First-principles data

Pd4Cu4Au (No. 139) was studied in r²SCAN, where its bulk elastic modulus equals 171 GPa.
Sr2Cu4SnSb3 (No. 115) was studied in r²SCAN, where its N(EF) with SOC equals 0.32 per eV per atom.